Crystal  System  Theory  Remark  BDE at 0 K [eV]
gas-phase dissociation Ti(OMe) → Ti + OCH3  -  r²SCAN-D4//ωB97X-D3(BJ)  not checked against measurements; a ground state's spin is unsure  4.53
gas-phase dissociation ZrMe → Zr + CH3  -  r²SCAN-D4//ωB97X-D3(BJ)  not checked against measurements; a ground state's spin is unsure; an atom's spin-orbit lowering may be too small  2.65
the gas-phase dissociation AlMe2Ph → AlMePh + CH3  -  ωB97M-V//ωB97X-D3(BJ)  not checked against measurements  3.69
the gas-phase dissociation VCl3(SH) → VCl2(SH) + Cl  -  r²SCAN-D4//ωB97X-D3(BJ)  not checked against measurements  3.58
the gas-phase dissociation Ge(tBu)Cl3 → Ge(tBu)Cl2 + Cl  -  r²SCAN-D4//ωB97X-D3(BJ)  not checked against measurements  3.92
gas-phase dissociation WF5(OEt) → WF4(OEt) + F  -  PBE0-D3(BJ)//ωB97X-D3(BJ)  not checked against measurements  4.92
gas-phase dissociation SnH2(iPr) → SnH(iPr) + H  -  PBE0-D3(BJ)//ωB97X-D3(BJ)  not checked against measurements  2.03
gas-phase dissociation MoMeF3 → MoMeF2 + F  -  CCSD(T)//ωB97X-D3(BJ)  not checked against measurements  5.06
gas-phase dissociation SiMe2(OSiMe3)2 → CH3Si(O)(CH3)OSi(CH3)3 + SiMe3  parent molecule: octamethyltrisiloxane  PBE0-D3(BJ)//ωB97X-D3(BJ)  not checked against measurements  5.65
vapor-phase elimination of atomic Cl from GeCl2(OH2) to give GeCl(OH2)  -  B2GP-PLYP-D3(BJ)//ωB97X-D3(BJ)  not checked against measurements  4.15
the gas-phase dissociation ScH2(NH2) → ScH2 + NH2  -  PBE0-D3(BJ)//ωB97X-D3(BJ)  not checked against measurements  4.26
vapor-phase elimination of atomic H from CH2ClBr to give CHClBr  -  CCSD(T)//ωB97X-D3(BJ)  not checked against measurements  4.10
dissociation of gaseous W(CO)4(PF3) into W(CO)4 and PF3  -  r²SCAN-D4//ωB97X-D3(BJ)  not checked against measurements  1.83
the gas-phase dissociation InBr3(PMe3) → InBr2(PMe3) + Br  -  ωB97M-V//ωB97X-D3(BJ)  not checked against measurements  3.46
gas-phase dissociation RuMeF2 → RuF2 + CH3  -  B2GP-PLYP-D3(BJ)//ωB97X-D3(BJ)  not checked against measurements  1.96
dissociation of gaseous TaF5(NH3) into TaF5 and NH3  -  r²SCAN-D4//ωB97X-D3(BJ)  not checked against measurements  1.29